Task: estimate the PBE with spin-orbit coupling, by independent particles and with the shift to HSE06's gap, at long wavelengths result for anti-CdCl2-type Cs$_{2}$O (gap: HSE06, wavelength: 589, thickness: 500).
Answer: index of refraction n(λ → ∞) at the independent-particle level with spin-orbit effects 2.06 and independent-particle birefringence in the long-wavelength limit including SOC 0.001

Q: What does PBE with spin-orbit coupling, by independent particles and with the shift to HSE06's gap, at long wavelengths give for KSiBO4 (P31c) (gap: HSE06, wavelength: 193, thickness: 500)?
A: The index of refraction n(λ → ∞) at the independent-particle level with spin-orbit effects is 1.61 and the independent-particle birefringence in the long-wavelength limit including SOC is 0.003.